First-principles data

According to HSE06@PBE, an atomically thin sheet of CdPb3O4 (cadmium lead oxide) (#99) (layer number N = 1) (remark: doubtful) has an EA of 2.51 eV. According to PBEsol, the (11-20) face of InScO3 (indium scandium oxide) (#161) (8.1 Å thin film) has an EA of 4.53 eV.